Calculated properties

Compound & Case & Functional & Remark & Arrhenius activation energy for reaction from the adsorbed state (250 °C) [eV] & Base-10 logarithm of the unimolecular rate constant from the adsorbed state in s⁻¹ at 250 °C & log k_b (base 10, backward reaction, s⁻¹) at 250 °C & Arrhenius-form activation energy for release of the gaseous product from the surface at 250 °C [eV] & Base-10 logarithm of the product desorption rate constant in s⁻¹ at 250 °C & log10 of the reactive sticking coefficient at 250 °C \\
\hline
amorphous SiO2 with 4.1×10¹⁴ OH/cm² & reaction O-H* + HfCpCl3 → O-Hf(C5H5)Cl2* + HCl (HfCpCl3 = trichloro(cyclopentadienyl)hafnium) at a full inhibitor layer of (dimethylamino)trimethylsilane (bound by SiMe3(NMe2) + H* → SiC3H9* + C2H7N; 2.8 per nm²), less one molecule per cell,, surface cell area 1.45 nm², p = 10 Pa & transition-state theory on optB88-vdW//r2SCAN+rVV10 & not checked against measurements; one patch of a glass that a learned potential made; the slab has a lower form; with estimated vibrations & 0.67 & 5.5 & 10.0 & 0.17 & 12.9 & -4.0 \\